Solute Si atoms in cubic ZrN in Fm-3m (chemical potentials bounded by the elemental phases or spontaneous vacancy formation, competing compounds not considered) was studied in r2SCAN (remark: not checked against measurements; this route is in doubt), where its Q<sub>int</sub> (equilibrium, Zr-rich, from the most stable site) equals 7.78 eV and its Q<sub>int</sub> (equilibrium, N-rich, from the most stable site) equals 7.52 eV.
Within PBEsol on r2SCAN geometries, solute Co atoms in orthorhombic TiSi<sub>2</sub> in Fddd (chemical potentials bounded by the elemental phases or spontaneous vacancy formation, competing compounds not considered) (remark: not checked against measurements) is found to have a Q<sub>int</sub> (equilibrium, Ti-rich, from the most stable site) of 2.09 eV and a Q<sub>int</sub> (equilibrium, Si-rich, from the most stable site) of 3.02 eV.
Solute Ti atoms in trigonal W<sub>2</sub>C in P-31m (chemical potentials bounded by the elemental phases or spontaneous vacancy formation, competing compounds not considered) was studied in optB86b-vdW on r2SCAN geometries (remark: not checked against measurements), where its Q<sub>int</sub> (equilibrium, W-rich, from the most stable site) equals 7.16 eV and its Q<sub>int</sub> (equilibrium, C-rich, from the most stable site) equals 7.24 eV.
Solute Al atoms in tetragonal Ta<sub>4</sub>N<sub>5</sub> in I4/m (chemical potentials bounded by the elemental phases or spontaneous vacancy formation, competing compounds not considered) was studied in PBEsol on r2SCAN geometries (remark: not checked against measurements), where its Q<sub>int</sub> (equilibrium, Ta-rich, from the most stable site) equals 5.14 eV and its Q<sub>int</sub> (equilibrium, N-rich, from the most stable site) equals 7.47 eV.
Within optB86b-vdW on r2SCAN geometries, solute In atoms in orthorhombic NiSi in Pnma (chemical potentials bounded by the elemental phases or spontaneous vacancy formation, competing compounds not considered) (remark: not checked against measurements) is found to have a Q<sub>int</sub> (equilibrium, Ni-rich, from the most stable site) of 5.23 eV and a Q<sub>int</sub> (equilibrium, Si-rich, from the most stable site) of 4.25 eV.
Dissolved Ru in MoSi2 in I4/mmm (rich limits set by the pure elements or spontaneous vacancies, ignoring other compounds) was studied in RPBE on r2SCAN geometries (remark: not checked against measurements; may not be converged with the cell's size; this route is in doubt), where its Q<sub>int</sub> (equilibrium, Mo-rich, from the most stable site) equals 6.63 eV and its Q<sub>int</sub> (equilibrium, Si-rich, from the most stable site) equals 8.01 eV.
Within PBEsol on r2SCAN geometries, solute Co atoms in hexagonal ZrB<sub>2</sub> in P6/mmm (chemical potentials bounded by the elemental phases or spontaneous vacancy formation, competing compounds not considered) (remark: not checked against measurements; may not be converged with the cell's size; this route is in doubt) is found to have a Q<sub>int</sub> (equilibrium, Zr-rich, from the most stable site) of 6.32 eV and a Q<sub>int</sub> (equilibrium, B-rich, from the most stable site) of 5.91 eV.
Dissolved Cu in WC in P-6m2 (rich limits set by the pure elements or spontaneous vacancies, ignoring other compounds) was studied in optB86b-vdW on r2SCAN geometries (remark: not checked against measurements), where its Q<sub>int</sub> (equilibrium, W-rich, from the most stable site) equals 5.41 eV and its Q<sub>int</sub> (equilibrium, C-rich, from the most stable site) equals 5.90 eV.
Dissolved W in TaSi2 in P6222 (rich limits set by the pure elements or spontaneous vacancies, ignoring other compounds) was studied in r2SCAN (remark: not checked against measurements), where its Q<sub>int</sub> (equilibrium, Ta-rich, from the most stable site) equals 6.16 eV and its Q<sub>int</sub> (equilibrium, Si-rich, from the most stable site) equals 7.54 eV.
Within RPBE on r2SCAN geometries, solute Al atoms in cubic WN in Pm-3m (chemical potentials bounded by the elemental phases or spontaneous vacancy formation, competing compounds not considered) (remark: not checked against measurements; this route is in doubt) is found to have a Q<sub>int</sub> (equilibrium, W-rich, from the most stable site) of 6.97 eV and a Q<sub>int</sub> (equilibrium, N-rich, from the most stable site) of 6.97 eV.
Within RPBE on r2SCAN geometries, solute Pt atoms in tetragonal WSi<sub>2</sub> in I4/mmm (chemical potentials bounded by the elemental phases or spontaneous vacancy formation, competing compounds not considered) (remark: not checked against measurements; may not be converged with the cell's size; this route is in doubt) is found to have a Q<sub>int</sub> (equilibrium, W-rich, from the most stable site) of 6.12 eV and a Q<sub>int</sub> (equilibrium, Si-rich, from the most stable site) of 6.44 eV.
Within optB86b-vdW on r2SCAN geometries, solute Al atoms in cubic TiN in Fm-3m (chemical potentials bounded by the elemental phases or spontaneous vacancy formation, competing compounds not considered) (remark: not checked against measurements) is found to have a Q<sub>int</sub> (equilibrium, Ti-rich, from the most stable site) of 9.02 eV and a Q<sub>int</sub> (equilibrium, N-rich, from the most stable site) of 11.54 eV.
Within r2SCAN, solute Mo atoms in trigonal Ta<sub>2</sub>N in P-31m (chemical potentials bounded by the elemental phases or spontaneous vacancy formation, competing compounds not considered) (remark: not checked against measurements; a lower, disordered structure isn't counted; this route is in doubt) is found to have a Q<sub>int</sub> (equilibrium, Ta-rich, from the most stable site) of 8.19 eV and a Q<sub>int</sub> (equilibrium, N-rich, from the most stable site) of 9.74 eV.
Within optB86b-vdW on r2SCAN geometries, dissolved Ta in HfN in Fm-3m (rich limits set by the pure elements or spontaneous vacancies, ignoring other compounds) (remark: not checked against measurements) is found to have a Q<sub>int</sub> (equilibrium, Hf-rich, from the most stable site) of 11.79 eV and a Q<sub>int</sub> (equilibrium, N-rich, from the most stable site) of 13.45 eV.
Within PBEsol on r2SCAN geometries, solute Ni atoms in tetragonal Ta<sub>4</sub>N<sub>3</sub> in I4/mmm (ordered alloy, X-rich limits defined by the elements or vacancy instability, phase diagram restricted to this compound and its elements) (remark: not checked against measurements; this route is in doubt) is found to have a Q<sub>int</sub> (equilibrium, Ta-rich, from the most stable site) of 5.02 eV and a Q<sub>int</sub> (equilibrium, N-rich, from the most stable site) of 6.03 eV.
Solute Zn atoms in cubic TaC in Fm-3m (chemical potentials bounded by the elemental phases or spontaneous vacancy formation, competing compounds not considered) was studied in RPBE on r2SCAN geometries (remark: not checked against measurements), where its Q<sub>int</sub> (equilibrium, Ta-rich, from the most stable site) equals 7.68 eV and its Q<sub>int</sub> (equilibrium, C-rich, from the most stable site) equals 8.09 eV.
Solute Si atoms in trigonal Ta<sub>2</sub>C in P-3m1 (chemical potentials bounded by the elemental phases or spontaneous vacancy formation, competing compounds not considered) was studied in PBEsol on r2SCAN geometries (remark: not checked against measurements), where its Q<sub>int</sub> (equilibrium, Ta-rich, from the most stable site) equals 5.04 eV and its Q<sub>int</sub> (equilibrium, C-rich, from the most stable site) equals 5.26 eV.
Within r2SCAN, dissolved Ag in Mo2N in I41/amd (rich limits set by the pure elements or spontaneous vacancies, ignoring other compounds) (remark: not checked against measurements; the host's order may not be its lowest; the perfect host can distort, which makes this less sure; a lower, rearranged form of the interstitial may be missing; this route is in doubt) is found to have a Q<sub>int</sub> (equilibrium, Mo-rich, from the most stable site) of 6.79 eV and a Q<sub>int</sub> (equilibrium, N-rich, from the most stable site) of 6.81 eV.
Within optB86b-vdW on r2SCAN geometries, solute Ni atoms in tetragonal Ti<sub>2</sub>N in P4<sub>2</sub>/mnm (chemical potentials bounded by the elemental phases or spontaneous vacancy formation, competing compounds not considered) (remark: not checked against measurements) is found to have a Q<sub>int</sub> (equilibrium, Ti-rich, from the most stable site) of 0.88 eV and a Q<sub>int</sub> (equilibrium, N-rich, from the most stable site) of 2.46 eV.
Within PBEsol on r2SCAN geometries, solute Al atoms in trigonal Nb<sub>2</sub>N in P-31m (chemical potentials bounded by the elemental phases or spontaneous vacancy formation, competing compounds not considered) (remark: not checked against measurements) is found to have a Q<sub>int</sub> (equilibrium, Nb-rich, from the most stable site) of 5.45 eV and a Q<sub>int</sub> (equilibrium, N-rich, from the most stable site) of 7.06 eV.
Within RPBE on r2SCAN geometries, solute Cu atoms in tetragonal Nb<sub>4</sub>N<sub>3</sub> in I4/mmm (chemical potentials bounded by the elemental phases or spontaneous vacancy formation, competing compounds not considered) (remark: not checked against measurements; this route is in doubt) is found to have a Q<sub>int</sub> (equilibrium, Nb-rich, from the most stable site) of 4.27 eV and a Q<sub>int</sub> (equilibrium, N-rich, from the most stable site) of 5.64 eV.
Within r2SCAN, solute Ru atoms in cubic ZrC in Fm-3m (chemical potentials bounded by the elemental phases or spontaneous vacancy formation, competing compounds not considered) (remark: not checked against measurements) is found to have a Q<sub>int</sub> (equilibrium, Zr-rich, from the most stable site) of 4.92 eV and a Q<sub>int</sub> (equilibrium, C-rich, from the most stable site) of 6.06 eV.
Solute Al atoms in cubic CoSi<sub>2</sub> in Fm-3m (chemical potentials bounded by the elemental phases or spontaneous vacancy formation, competing compounds not considered) was studied in PBEsol on r2SCAN geometries (remark: not checked against measurements), where its Q<sub>int</sub> (equilibrium, Co-rich, from the most stable site) equals 4.32 eV and its Q<sub>int</sub> (equilibrium, Si-rich, from the most stable site) equals 3.45 eV.
Solute Co atoms in tetragonal Ta in P4<sub>2</sub>/mnm was studied in PBEsol on r2SCAN geometries (remark: the same calculation in r2SCAN missed its lab check), where its Q<sub>int</sub> (equilibrium, from the most stable site) equals 2.73 eV.
Dissolved Co in Ti5Si3 in P63/mcm (rich limits set by the pure elements or spontaneous vacancies, ignoring other compounds) was studied in PBEsol on r2SCAN geometries (remark: not checked against measurements), where its Q<sub>int</sub> (equilibrium, Ti-rich, from the most stable site) equals 1.01 eV and its Q<sub>int</sub> (equilibrium, Si-rich, from the most stable site) equals 1.42 eV.
Solute Co atoms in hexagonal Ti in P6<sub>3</sub>/mmc was studied in PBEsol on r2SCAN geometries (remark: the same calculation in r2SCAN missed its lab check; this route is in doubt), where its Q<sub>int</sub> (equilibrium, from the most stable site) equals 0.77 eV.
Dissolved Ag in MoN in Pnma (rich limits set by the pure elements or spontaneous vacancies, ignoring other compounds) was studied in PBEsol on r2SCAN geometries (remark: not checked against measurements; the perfect host can distort, which makes this less sure; this route is in doubt), where its Q<sub>int</sub> (equilibrium, Mo-rich, from the most stable site) equals 8.70 eV and its Q<sub>int</sub> (equilibrium, N-rich, from the most stable site) equals 9.77 eV.
Solute Al atoms in hexagonal MoP in P-6m2 (chemical potentials bounded by the elemental phases or spontaneous vacancy formation, competing compounds not considered) was studied in RPBE on r2SCAN geometries (remark: not checked against measurements), where its Q<sub>int</sub> (equilibrium, Mo-rich, from the most stable site) equals 5.43 eV and its Q<sub>int</sub> (equilibrium, P-rich, from the most stable site) equals 4.78 eV.
Within RPBE on r2SCAN geometries, dissolved Mn in TiC in Fm-3m (rich limits set by the pure elements or spontaneous vacancies, ignoring other compounds) (remark: not checked against measurements) is found to have a Q<sub>int</sub> (equilibrium, Ti-rich, from the most stable site) of 5.30 eV and a Q<sub>int</sub> (equilibrium, C-rich, from the most stable site) of 5.80 eV.
Within RPBE on r2SCAN geometries, dissolved W in NbN in P-6m2 (rich limits set by the pure elements or spontaneous vacancies, ignoring other compounds) (remark: not checked against measurements; this route is in doubt) is found to have a Q<sub>int</sub> (equilibrium, Nb-rich, from the most stable site) of 12.51 eV and a Q<sub>int</sub> (equilibrium, N-rich, from the most stable site) of 14.42 eV.
Within RPBE on r2SCAN geometries, solute Co atoms in hexagonal Hf in P6<sub>3</sub>/mmc (remark: the same calculation in r2SCAN missed its lab check; this route is in doubt) is found to have a Q<sub>int</sub> (equilibrium, from the most stable site) of 0.63 eV.
Within optB86b-vdW on r2SCAN geometries, solute Co atoms in cubic Nb in Im-3m (remark: the same calculation in r2SCAN missed its lab check) is found to have a Q<sub>int</sub> (equilibrium, from the most stable site) of 2.14 eV.